At the HSE06-D3(BJ)//r2SCAN+rVV10 level, the reaction O-H* + SiMe3(NC4H8) → O-SiMe3* + pyrrolidine (first ligand exchange) on α-cristobalite SiO2(101) with single silanols (one OH per surface Si) at 4.9 per nm² (lateral cell area of 1.63 nm²) (remark: not checked against measurements; includes a rearrangement after desorption; the by-product is still bonded) shows an energy of desorption of the gaseous product of -0.32 eV.